| crystal | space group | method | result |
|---|---|---|---|
| RuSeS | Fdd2 | r2SCAN | electron DOS effective mass 0.95 m0; effective density of states in the conduction band at 300 K 2.3e+19 cm⁻³; ΔE to next CB 0.57 eV; hole effective mass m_h* 1.0 m0; density of states effective mass of holes 3.4 m0; N_v at 300 K 1.6e+20 cm⁻³ |
| C10H12F2O2S | P21, no. 4 | r2SCAN+rVV10 | electron DOS effective mass 3.4 m0; effective density of states in the conduction band at 300 K 1.6e+20 cm⁻³; ΔE to next CB 0.00 eV; hole effective mass m_h* 5.6 m0; density of states effective mass of holes 4.5 m0; N_v at 300 K 2.4e+20 cm⁻³ |
| KLiMnO2 | C2/m | r2SCAN+U | electron DOS effective mass 0.50 m0; effective density of states in the conduction band at 300 K 8.8e+18 cm⁻³; CB1–CB2 separation within the CBM spin channel 1.73 eV; hole effective mass m_h* 8.9 m0; density of states effective mass of holes 13 m0; N_v at 300 K 1.2e+21 cm⁻³ |
| C20H18N4O12S2 | P-1, no. 2 | r2SCAN+rVV10 | electron DOS effective mass 4.3 m0; effective density of states in the conduction band at 300 K 2.2e+20 cm⁻³; ΔE to next CB 0.39 eV; hole effective mass m_h* 7.9 m0; density of states effective mass of holes 5.4 m0; N_v at 300 K 3.2e+20 cm⁻³ |